First-principles data

RbKAuP (rubidium potassium gold phosphide) (Ama2) / DFT-LDA / electron band mass: 0.27 m₀
RbLiCdTe2 (I-4m2) / PET-MAD-S 1.6+D3(BJ) (machine-learned potential) / bulk modulus B: 21 GPa
Mg2SiO4 (I-42d), at 3 GPa / r2SCAN meta-GGA / softest optical mode frequency at q = 0 (negative if unstable): 144.8 cm⁻¹ / mean electronic dielectric constant ε$_∞$: 2.679 / n$_∞$ (orientational average): 1.637 / refractive index difference n$_e$ − n$_o$: -0.016 [measured: Mg2SiO4 (forsterite, Pnma) at ambient pressure: size of the birefringence = 0.035 (at 589 nm); Mg2SiO4 (olivine) at ambient pressure: refractive index = 1.651 (at 589 nm, mean index)]
Y-Pt-Cu compound Y$_2$Pt$_2$Cu (Immm) / DFT (PBEsol) / heat of formation: -0.9 eV atom⁻¹
RbK2Ag3Sb2 (R-3m) / DFT (PBEsol) / V/N: 30 Å^3/atom
4H-zinc monosulfide (P6$_3$mc), [0001] axis strained by +1%, remaining dimensions unchanged / BEEF-vdW / energy difference ΔE with respect to the unstrained lattice: 0.651 meV atom⁻¹ / axial stress under uniaxial loading (tensile positive): 1.271 GPa
ordered Ge$_{0.5}$Si$_{0.5}$HfSb (P-4m2), constrained to the GeNb$_2$SiSb$_2$ lattice / WC / D(E) averaged from about 0.2 eV below to about 0.2 eV above E$_F$: 0.311 states/eV per atom
Pb$_4$Zr$_3$O$_{10}$ (lead zirconium oxide) (I4/mmm) / HSE06 hybrid DFT / mass per unit volume: 8.318 g/cm3 / average distance from each atom to its closest neighbor: 2.208 Å / cell parameter a: 4.148 Å / lattice parameter c: 29.29 Å / mean radius of the first coordination shell around the lead site: 2.884 Å